{"formula": "vacancy-compensated Sc-doped HfO2 (monoclinic, P21/c) with 12.5% Sc on cation sites and 3.12% vacancies on O sites", "case": "relaxed lattice parameters and positions (zero stress), one Hf28Sc4O62 SQS, no configurational averaging", "xc": "r²SCAN+rVV10", "monoclinic angle [°]": 99.4, "volume per cation [Å^3]": 34.27}
{"formula": "amorphous mixed oxide of indium, gallium and zinc in the atomic proportions 3:1:2", "case": "metal atom (of those within 4 Å) whose 1s level changes most at interstitial H (charge +1)", "xc": "r²SCAN ΔSCF", "remark": "not checked against measurements; a learned potential made the glass; without the cell's charged background, about 0.2 eV higher per unit of positive charge; some sites aren't minima in HSE06; some sites include a lasting rearrangement of the glass", "avg. ΔBE(In 3d) (4 sites bonded to 5 O, vs. mean In BE of the defect-free film) [eV]": 0.06, "avg. ΔBE(In 3d) (6 sites bonded to 6 O, vs. mean In BE of the defect-free film) [eV]": 0.11}
{"formula": "free-standing (111) slab of nonpolar orthorhombic (Pbcn) ZrO2 with 5 cation layers", "case": "indexing cell 5.0 Å × 5.6 Å × 5.2 Å, O-to-NH substitution density of 2 per 48 Å² per side", "xc": "r²SCAN+rVV10", "remark": "not checked against measurements; the Pbcn crystal isn't quite a minimum; it may have no barrier to the lower form; sensitive to the arrangement of H; only metastable; the k-mesh can miss a band edge", "IP (average of both sides) [eV]": 5.84, "electron affinity χ (two-surface average) [eV]": 2.49, "theoretical electronic band gap (counting any surface states) [eV]": 3.36}
{"formula": "wet-etch step in which aqueous OH⁻ breaks the SiH-Si bond at a Si(111)-like corner of the H-capped Si10 cage", "case": "with 3 extra water molecules treated explicitly, 1 mol L⁻¹ etchant, direct pathway involving no adduct", "xc": "r²SCAN-D4/SMD//B3LYP-D4", "remark": "this method missed its lab check", "Gibbs free energy barrier at 25 °C (largest rise from the reactants or any preceding minimum) [kJ/mol]": 63.3, "log10 of the pseudo-first-order Eyring rate constant per bond in s⁻¹ at 25 °C and 1 mol/L etchant": 1.7}
{"formula": "a-Al2O3 (7.2 OH/nm²)", "case": "bis(cyclopentadienyl)cobalt adsorbed, 1.11 nm² periodic slab model", "xc": "r²SCAN+rVV10", "remark": "one patch of a glass that a learned potential made; the slab has a lower form", "adsorption-induced dipole moment per cell, positive if its positive end points away from the surface [e Å]": 0.12, "vibrational zero-point term in the adsorption energy [eV]": 0.05, "molar entropy of adsorption (harmonic) at 250 °C and 1 bar [J/(mol K)]": -171}
{"formula": "hexagonal MoTe2 (2H, P63/mmc) with 12.5% Nb occupancy of the Mo site (1.6×10²¹ Nb atoms/cm³)", "case": "non-SOC calculation, bulk layered phase, ordered array of charge-neutral dopants, undoped lattice constants from r2SCAN+rVV10", "xc": "HSE06 on r²SCAN+rVV10 geometries", "remark": "not checked against measurements; the sampled k-points may miss some valleys", "E_VBM − EF of the pure host at equal hole concentration with a homogeneous compensating background charge [eV]": 0.252}
{"formula": "gaseous HfMeF2⁻", "case": "singlet, anion of: difluoro(methyl)hafnium", "xc": "ωB97X-D3(BJ)", "net atomic charge of hafnium in the Hirshfeld scheme [e]": 0.08, "Hirshfeld charge of the methyl ligand [e]": -0.39, "Hirshfeld atomic charge of each F [e]": -0.35}
{"formula": "elementary step Si2H6_ad → 2 SiH3_ad on Si-terminated Mo5Si3(110)", "xc": "optB88-vdW//rev-vdW-DF2", "remark": "the same calculation in rev-vdW-DF2 missed its lab check; it probably has a faster way to split; a reactant or product has no intact minimum", "transition-state energy referenced to the vapor-phase reactant [eV]": -0.76}
{"formula": "[Zr(OH)4(H2O)2](aq) + C2H5NO2 ⇌ [Zr(C2H4NO2)(OH)3(H2O)](aq) + 2 H2O", "case": "ligand, in any protonation state: acetohydroxamate", "xc": "ωB97M-V/SMD//B3LYP-D4 with 12 explicit outer waters", "remark": "not checked against measurements, and ωB97M-V/SMD's mean absolute error on binding constants is 1.8 log units", "log Keq at 25 °C": 7.5, "standard reaction free energy ΔG° at 25 °C [kJ/mol]": -42.9}
{"formula": "M-phase (P21/c) Hf0.5Zr0.5O2 (110) film with 8 layers of metal ions and vacuum on both sides", "case": "38 Å² in-plane cell with alternate Hf and Zr layers, 1 O replaced by 1 × 2 F at each of the two surfaces", "xc": "r²SCAN+rVV10", "remark": "not checked against measurements", "ECoN in cation layer 7 (numbered from the side with the higher vacuum level)": 6.8, "ECoN in cation layer 8 (numbered from the side with the higher vacuum level)": 5.8}
{"formula": "gas-phase reaction TaO(OiPr)3 → Ta(O)H(OiPr)2 + Me2CO", "xc": "transition-state theory on ωB97M(2)//PBE0-D3(BJ)", "remark": "not checked against measurements; the saddle lies below the separated products", "decadic logarithm of k∞ in s⁻¹ at a temperature of 200 °C": -6.4, "decadic logarithm of k∞ in s⁻¹ at a temperature of 300 °C": -2.8, "decadic logarithm of k∞ in s⁻¹ at a temperature of 400 °C": -0.3}
{"formula": "vapor-phase conversion of Al(CH3)2Cl and SiH2Cl2 into Al(CH3)Cl2 and SiH2ClCH3 by exchange of ligands", "xc": "transition-state theory with Eckart tunneling on ωB97M-V//ωB97X-D3(BJ)", "remark": "not checked against measurements", "log10 rate constant (cm3 molecule-1 s-1, 100 °C, high-P limit)": -26.3, "log10 rate constant (cm3 molecule-1 s-1, 200 °C, high-P limit)": -24.0, "log10 rate constant (cm3 molecule-1 s-1, 300 °C, high-P limit)": -22.4, "log10 rate constant (cm3 molecule-1 s-1, 400 °C, high-P limit)": -21.3}
{"formula": "the reaction CH3NH* → CH3N* + H* on Si-terminated CoSi2(111)", "xc": "RPBE//rev-vdW-DF2", "remark": "not checked against measurements", "reaction energy with each species adsorbed separately [eV]": 0.74}
{"formula": "4H-carborundum", "sg": "P63mc", "case": "defect pair of a C antisite on the Si site and a Sc atom occupying a Si lattice site, 4H polytype, charge 0, Cs symmetry, atom: the defect's C, with 3 C as neighbours", "xc": "r2SCAN", "single-atom spring constant k_max along the stiffest direction with all other atoms clamped [eV/Å²]": 44.0, "intermediate principal value of the onsite force-constant tensor Φii (all other atoms clamped) [eV/Å²]": 28.7, "self-force constant along the softest principal axis with the rest of the lattice frozen [eV/Å²]": 16.6}
{"formula": "amorphous In-Ga-Zn oxide (In:Ga:Zn = 1:4:1)", "case": "In atom (bonded to 5 O; to 6 O without the defect; 3.95 Å from the defect) at an O vacancy holding one H (charge +1; as H on metal; the missing O was bonded to 1 In and 2 Ga; nearest metals Zn at 2.0 Å, In at 2.3 Å, Ga at 2.7 Å, Ga at 3.1 Å and Ga at 3.4 Å)", "xc": "HSE06 on r²SCAN geometries", "remark": "such values missed their lab check, which had only other elements; a learned potential made the glass; includes a lasting rearrangement of the glass", "C_Q(¹¹⁵In) [MHz]": -352}
{"formula": "Si-Si bond-breaking attack of HF2⁻(aq) on the Si(OH)3-SiH3 cluster model of silicon", "case": "microsolvated by 6 extra waters, 1 mol/L etchant, associative route", "xc": "ωB97M-V/SMD//B3LYP-D4", "remark": "this method missed its lab check", "relative Gibbs energy of the pre-reactive complex (25 °C, separated reactants as zero) [kJ/mol]": 16.6, "free energy of the Si–F bond-forming transition state TS1 relative to the isolated reactants at 25 °C [kJ/mol]": 55.1, "ΔG(INT) vs. separated reactants (adduct, 25 °C) [kJ/mol]": 42.1, "Gibbs free energy of TS2 (Si–Si cleavage with 2 H transfers) relative to the separated reactants at 25 °C [kJ/mol]": 63.4, "free energy of the product complex with respect to the isolated reactants at 25 °C [kJ/mol]": -105.3}